At the PBEsol ΔSCF on r2SCAN geometries level, an N atom (bonded to 1 C at 1.37 Å, 2 Ti at 2.00 to 2.14 Å and 1 Hf at 2.44 Å; bonded to the added C; 1.2 Å outside the electrode's outer plane) at C on O's site (in the electrode's outer plane) in a stack of amorphous HfO2 between TiN(001) electrodes with 5.2 more O per nm² (remark: atoms' shifts narrowly missed their lab check; one small model of the interface; the stack has a lower, rebuilt form; includes a wider rearrangement of the stack; atoms move off their sites) shows a defect-induced shift in the N 1s binding energy of the same atom of 0.48 eV, a N 1s initial-state shift referenced to the same atom without the defect of 0.41 eV and a N 1s chemical shift due to final-state effects, relative to the same atom in the defect-free system of 0.07 eV.